Calculated properties

MgZnO₂ (Pmc21) with 6.25% of the Mg sites occupied by Ce (1.3×10²¹ cm⁻³), neutral dopants arranged periodically in an ordered alloy, fixed undoped r2SCAN cell, without spin-orbit interaction; HSE06 on r2SCAN geometries (remark: not checked against measurements; unreliable, as the coarse k-mesh may polarize the carriers falsely); exchange splitting of the valence band maximum (minority minus majority spin): -0.001 eV; energy of the minority-spin conduction band edge relative to the majority-spin edge: 0.021 eV
Mo-substituted cubic SrTiO₃ (Pm-3m) ([Mo] = 2.1×10²¹ cm⁻³, 12.5% of Ti sites), neutral dopants on a regular lattice, r2SCAN cell of the dopant-free crystal, SOC off; HSE06 on r2SCAN geometries (remark: not checked against measurements; unreliable, as the coarse k-mesh may polarize the carriers falsely; its carriers are neither clearly free nor bound); exchange splitting of the valence band maximum (minority minus majority spin): 0.011 eV